{"compound": "gas-phase reaction CH3CH(CH3)NCHCH3 → CH3CHCH2 + CH3CHNH", "method": "PBE0-D3(BJ)", "remark": "the same calculation in ωB97M-V missed its lab check on main-group barriers", "ΔH‡ at 298 K for one step [kJ/mol]": 263.9, "activation entropy of an individual reaction step at 298 K and 1 bar [J/(mol K)]": 3}
{"compound": "gas-phase reaction Hf(MeCp)2(CH3)2 + SiH3OH → Hf(OSiH3)(MeCp)(CH3)2 + MeCpH", "system": "second reactant: a molecular model of a lone silanol, in its smallest model; surface modeled: silica; MeCpH: 1-methylcyclopentadiene", "method": "r2SCAN-D4//ωB97X-D3(BJ)", "remark": "not checked against measurements; part of the path wasn't followed, so the barrier may be higher", "Δ‡H at 298 K (singlet PES, referenced to separated reactants) [kJ/mol]": 43.6}
{"compound": "the gas-phase oxidative addition RhCl(PF3) + H2O → RhH(OH)Cl(PF3)", "method": "PW6B95-D3(BJ)//ωB97X-D3(BJ)", "remark": "the same calculation in ωB97M-V missed its lab check on activation energies", "Δ‡H at 298 K (singlet PES, referenced to separated reactants) [kJ/mol]": 26.9}
{"compound": "gas-phase reaction Zr(NHEt)(NMe2)3 → Zr(NH2)(NMe2)3 + C2H4", "method": "PBE0-D3(BJ)", "remark": "not checked against measurements", "enthalpy of activation, ΔH‡, at T = 298 K for one step [kJ/mol]": 262.7, "one-step entropy change on activation at 298 K and 1 bar [J/(mol K)]": -4}
{"compound": "the gas-phase protolysis ScCp3 + HI → ScCp2I + CpH", "method": "r2SCAN-D4//ωB97X-D3(BJ)", "remark": "the same calculation in ωB97M-V missed its lab check on activation energies", "Δ‡H at 298 K (singlet PES, referenced to separated reactants) [kJ/mol]": -3.8}
{"compound": "gas-phase reaction SiF(CH3)3 → Si(CH2)(CH3)2 + HF", "method": "PBE0-D3(BJ)", "remark": "the same calculation in ωB97M-V missed its lab check on main-group barriers; the saddle lies below the separated products", "ΔH‡ at 298 K for one step [kJ/mol]": 329.1, "activation entropy of an individual reaction step at 298 K and 1 bar [J/(mol K)]": 11}
{"compound": "SiH2Cl2 + HI → SiHCl2I + H2 (gas-phase protonolysis)", "method": "ωB97M-V//ωB97X-D3(BJ)", "remark": "this method missed its lab check on activation energies", "Δ‡H at 298 K (singlet PES, referenced to separated reactants) [kJ/mol]": 161.5}
{"compound": "gas-phase abstraction Ru(C6H6)(chd) + H → Ru(cyclo[CH2CHCHCHCHCH])(C6H6) + H2", "system": "chd: 1,3-cyclohexadiene", "method": "PBE0-D3(BJ)//ωB97X-D3(BJ)", "remark": "the same calculation in ωB97M-V missed its lab check on activation energies", "ΔH‡ (298 K, doublet path, vs. separated reactants) [kJ/mol]": -0.4}
{"compound": "gas-phase reaction Ta(NtBu)(NEtMe)3 → Ta(NtBu)(NHMe)(NEtMe)2 + C2H4", "method": "ωB97M(2)//PBE0-D3(BJ)", "remark": "not checked against measurements", "enthalpy of activation, ΔH‡, at T = 298 K for one step [kJ/mol]": 277.7}
{"compound": "gas-phase reaction Te(OtBu)2 + H2O → Te(OH)(OtBu) + tBuOH", "method": "CCSD(T)//ωB97M-V", "remark": "not checked against measurements; the barrier from the reactants' complex may be much higher", "Δ‡H (one step, 298 K, from separated reactants) [kJ/mol]": 64.0}
{"compound": "bimolecular gas-phase abstraction step H + AlH(CH3)2 → Al(CH3)2 + H2", "method": "PW6B95-D3(BJ)//ωB97X-D3(BJ)", "remark": "the same calculation in ωB97M-V missed its lab check on activation energies", "ΔH‡ (298 K, doublet path, vs. separated reactants) [kJ/mol]": -45.0}
{"compound": "Mo(CO)5 + CH3CH2I → Mo(C2H5)I(CO)5 (gas phase, oxidative addition)", "method": "PW6B95-D3(BJ)//ωB97X-D3(BJ)", "remark": "the same calculation in ωB97M-V missed its lab check on activation energies; backside and radical paths weren't searched", "Δ‡H at 298 K (singlet PES, referenced to separated reactants) [kJ/mol]": 50.6}
{"compound": "gas-phase reaction Al(CH3CH(CH3)O)(CH3)2 + SiH3NHSiH3 → Al(N(SiH3)2)(CH3)2 + CH3CH(CH3)OH", "system": "second reactant: a molecular model of an imide bridge; surface modeled: silicon nitride", "method": "PW6B95-D3(BJ)//ωB97X-D3(BJ)", "remark": "not checked against measurements; the saddle lies below the separated products", "Δ‡H at 298 K (singlet PES, referenced to separated reactants) [kJ/mol]": -29.9}
{"compound": "gas-phase reaction between SnCl4 and SiF2 yielding the insertion product Sn(SiClF2)Cl3", "method": "r2SCAN-D4//ωB97X-D3(BJ)", "remark": "the same calculation in ωB97M-V missed its lab check on activation energies", "Δ‡H at 298 K (singlet PES, referenced to separated reactants) [kJ/mol]": -11.4}
{"compound": "gas-phase reaction Hf(OiPr)4 + H2S → Hf(OiPr)3(SH) + iPrOH", "method": "ωB97M-V//PBE0-D3(BJ)", "remark": "not checked against measurements; the saddle lies below the separated products; the barrier from the reactants' complex may be much higher", "Δ‡H (one step, 298 K, from separated reactants) [kJ/mol]": 8.0, "single-step activation free energy from separated reactants at 298 K and 1 bar [kJ/mol]": 62, "single-step activation free energy from separated reactants at 500 K and 1 bar [kJ/mol]": 99, "single-step activation free energy from separated reactants at 700 K and 1 bar [kJ/mol]": 135}
{"compound": "gas-phase reaction WBr4 + NH3 → WBr3(NH2) + HBr", "method": "ωB97M(2)//PBE0-D3(BJ)", "remark": "not checked against measurements; the barrier from the reactants' complex may be much higher", "Δ‡H (one step, 298 K, from separated reactants) [kJ/mol]": 57.4}
{"compound": "gas-phase reaction TeH(iPr) → Te + C3H8", "method": "r2SCAN-D4//PBE0-D3(BJ)", "remark": "not checked against measurements; the products need a change of spin", "enthalpy of activation, ΔH‡, at T = 298 K for one step [kJ/mol]": 148.0}
{"compound": "gas-phase ligand exchange Ti(N(CH3)2)4 + Si2H6 → TiH(N(CH3)2)3 + CH3N(CH3)SiH2SiH3", "method": "PW6B95-D3(BJ)//ωB97X-D3(BJ)", "remark": "not checked against measurements; the saddle lies below the separated products", "Δ‡H at 298 K (singlet PES, referenced to separated reactants) [kJ/mol]": 34.3}
{"compound": "the gas-phase abstraction TiCl4 + SiCl3 → TiCl3 + SiCl4", "method": "ωB97M-V//ωB97X-D3(BJ)", "remark": "this method missed its lab check on activation energies", "ΔH‡ (298 K, doublet path, vs. separated reactants) [kJ/mol]": -6.3}
{"compound": "the gas-phase reaction Al(CH3)F2 → AlF + CH3F", "method": "r2SCAN+rVV10//PBE0-D3(BJ)", "remark": "the same calculation in ωB97M-V missed its lab check on main-group barriers", "ΔH‡ at 298 K for one step [kJ/mol]": 420.5}
{"compound": "gas-phase reaction MoCpMe(CO)3 + NH3 → MoCp(NH2)(CO)3 + CH4", "method": "ωB97M(2)//PBE0-D3(BJ)", "remark": "not checked against measurements; the barrier from the reactants' complex may be much higher", "Δ‡H (one step, 298 K, from separated reactants) [kJ/mol]": 238.1}
{"compound": "gas-phase ligand-exchange reaction Al(CH3)2Cl + Si2H6 → AlH(CH3)Cl + CH3SiH2SiH3", "method": "PW6B95-D3(BJ)//ωB97X-D3(BJ)", "remark": "not checked against measurements", "Δ‡H at 298 K (singlet PES, referenced to separated reactants) [kJ/mol]": 83.5}
{"compound": "the gas-phase reaction AlH2(NiPr2) → AlH3 + iPrN=CMe2", "method": "ωB97M(2)//PBE0-D3(BJ)", "remark": "not checked against measurements; the saddle lies below the separated products", "enthalpy of activation, ΔH‡, at T = 298 K for one step [kJ/mol]": 129.3}
{"compound": "gas-phase reaction HfCl4 + Si(OH)(OSiH3)3 → Hf(OSi(OSiH3)3)Cl3 + HCl", "system": "second reactant: a molecular model of a lone silanol; surface modeled: silica", "method": "ωB97M-V//ωB97X-D3(BJ)", "remark": "not checked against measurements; the saddle lies below the separated products; another of the model's groups binds in the highest saddle, which may lie too low", "Δ‡H at 298 K (singlet PES, referenced to separated reactants) [kJ/mol]": -29.1}